Computed values

compound  symmetry  functional  mean Bader atomic volume of dysprosium [Å^3]  mean Bader atomic volume of gallium [Å^3]  mean Bader atomic volume of sulfur [Å^3]
orthorhombic Dy3GaS6  Cmc2_1  r²SCAN  15.8  12.8  27.9